substrate-free 1L 2H-MoS<sub>2</sub> with one Ru adatom was studied in r2SCAN+rVV10, where its charge state with the lowest formation energy at midgap E<sub>F</sub> equals 0.00 e.